Calculated properties

With an optimally tuned hybrid (PBE-based), we obtain for Br3 Ca2 In1 S2 (C2/m) a tuned fraction of short-range exact exchange of 28.9 % and a quadratic spread of the Wannier function used to tune the functional of 2.05 Å².

Calculations on Os1 S1 Se1 (Pmn21) with r²SCAN yield a crystallographic density Dx of 9.79 g/cm3, an energy relative to competing phases of 39 meV atom⁻¹ and a crystal binding energy relative to isolated atoms of 4.85 eV/atom.